Q: What does r²SCAN+rVV10 shifted to the HSE06 gap give for Rb4Hg3Cl10 (I4/mmm)?
A: The n∞ is 1.87, the ion-clamped dielectric constant is 3.50, the index of refraction n for 589 nm light is 1.96, the double refraction at long wavelengths is 0.001, the birefringence at 589 nm is 0.009 and the absorption threshold for vertical transitions at α = 1 μm⁻¹ is 2.67 eV.

Task: estimate the r2SCAN meta-GGA result for Fe2RhPd2 (C2/m, no. 12).
Answer: Fe 3d partial density of states at the Fermi level per eV per Fe atom 0.67, Rh 4d partial density of states at the Fermi level per eV per Rh atom 0.49 and Pd 4d partial density of states at the Fermi level per eV per Pd atom 0.25